AlP (F-43m) with a substitutional carbon concentration of 1.5×10²¹ cm⁻³ (6.25% of the aluminum sublattice), periodic dopants in charge state q = 0, undoped lattice parameters from r2SCAN, w/o SOC; HSE06 on r2SCAN geometries (remark: not checked against measurements); calculated majority-spin in-gap impurity band centroid above the valence band edge 1.78 eV; calculated offset from the valence band maximum to the bottom of the majority-spin in-gap dopant band 1.54 eV; calculated top of the majority-spin in-gap impurity band relative to the VBM 1.87 eV; in-gap impurity band filling (majority spin) 99 %; dopant (C) contribution to the spin-majority defect band in the gap 23 %; contribution of the atoms neighboring C to the majority-spin in-gap impurity band 40 %
Re-doped β-Ga₂O₃ (C2/m, 4.17% of Ga sites substituted, 1.6×10²¹ cm⁻³), periodic supercell, dopant charge state q = 0, site next to 6 O, undoped r2SCAN cell parameters, site point group m, SOC not included; TASK on r2SCAN geometries (remark: not checked against measurements; dopant states pin the Fermi level, so the carrier count is an estimate); calculated majority-spin in-gap impurity band centroid above the valence band edge 2.99 eV; calculated offset from the valence band maximum to the bottom of the majority-spin in-gap dopant band 2.78 eV; calculated top of the majority-spin in-gap impurity band relative to the VBM 3.22 eV; in-gap impurity band filling (majority spin) 100 %; dopant (Re) contribution to the spin-majority defect band in the gap 78 %; contribution of the atoms neighboring Re to the majority-spin in-gap impurity band 14 %